| Compound | Method | Calculated Eg^dir [eV] | Bandgap calculated with spin–orbit coupling (SOC) [eV] |
|---|---|---|---|
| LiGaGe-type LiZnSb | HSE06 | 1.07 | 0.80 |